Formula & Space group & Case & Theory & Remark & Formation enthalpy [eV atom⁻¹] \\
\hline
NbSi₂C₃ & Imm2 & - & PBEsol & - & 0.10 \\
SnZrMoHfSe₈ & P1̄ & - & rev-vdW-DF2 & - & -0.80 \\
AlTaZrC & P6₃mc & - & PET-MAD-S 1.6 (machine-learned potential) & - & -0.69 \\
ordered ScTa₀.₅Nb₀.₅Pd₆ & I4/mmm & - & SevenNet-0 (machine-learned potential) & - & -0.69 \\
MgCd3Hg3S7 & Cm & - & BEEF-vdW & doubtful: it includes the strain energy of another functional's geometry & -0.52 \\
HgCu₂SiTeS₃ & Cm & - & AM05 & doubtful: it includes the strain energy of another functional's geometry & -0.26 \\
Al₅NiCo₄ & P4/mmm & - & r2SCAN & - & -0.56 \\
Nb2Pt3 & Immm & - & HSE06 & doubtful: it includes the strain energy of another functional's geometry & -0.81 \\
PtSn₂ZrSe₈ & C2 & isolated sheet, 1 ML & HSE06 & doubtful: it includes the strain energy of another functional's geometry & -0.67 \\
ScLa₄ & I4/mmm & - & r2SCAN & - & 0.03 \\
TiHf₆N₇ & R3̄m & - & rSCAN & doubtful: it includes the strain energy of another functional's geometry & -2.00 \\
Ru₅Mn₃Ta₄Hf₄ & P4̄3m & - & r2SCAN & - & -0.45 \\
ordered Cs₀.₅Rb₀.₅BiS₂ & C2 & - & LDA & doubtful: it includes the strain energy of another functional's geometry & -0.79 \\
Na₂CsH₂F & Immm & - & PET-MAD-S 1.6 (machine-learned potential) & doubtful: it relaxed to a cell whose proportions differ from the given one's by over 8% & -1.15 \\
ordered Mg₀.₂₅Cd₀.₇₅S₀.₂₅Te₀.₇₅ & R3m & - & r2SCAN & - & -0.72 \\
Bi₂ScSbTe₆ & Pm & isolated sheet, 1 ML & r2SCAN+rVV10 & doubtful: it includes the strain energy of another functional's geometry & -0.46 \\
Ca2ScTaO6 & Fm-3m & - & rSCAN & - & -3.37 \\
YLaO₄ & Cm & - & MACE-MPA-0 (machine-learned potential) & - & -3.10 \\
Nb₅S₄ & I4/m & - & r2SCAN & - & -1.04 \\
Mg₂SeI₂ & R3̄m & isolated sheet, 1 ML & r2SCAN+D3(BJ) & - & -1.42 \\
GaAlNiY & Cmc2₁ & - & PBEsol & - & -0.68 \\
In₅P₃S₃ & Pmm2 & - & TM & doubtful: it includes the strain energy of another functional's geometry & -0.34 \\
Al₃Cu₇Ru₂ & P3m1 & - & r2SCAN & - & -0.16 \\
Al₃Cu₈ & C2/m & - & r2SCAN & - & -0.20 \\